Simulation summary

Formula; Symmetry; Theory; E_form [eV atom⁻¹]
CaNiCuSi2; I-4m2, no. 119; r2SCAN; -0.52
HfNbMo4; P4/mmm; r2SCAN; -0.11
KBeAs; Cmcm; HSE06; -0.47
NaInCl2; P4/mmm, no. 123; r²SCAN+rVV10; -1.46